Computed values

Compound  Symmetry  System  Functional  Remark  Result
Si<sub>2</sub>SSe<sub>3</sub>  #8  -  rVV10  -  E<sub>form</sub> -0.4 eV per atom
α2-trititanium aluminide  -  Y atom occupying a Ti lattice site, site fraction 1/18  DFT-HSE06  doubtful: it includes the strain energy of another functional's geometry  substitution energy E<sub>sub</sub> 1.4 eV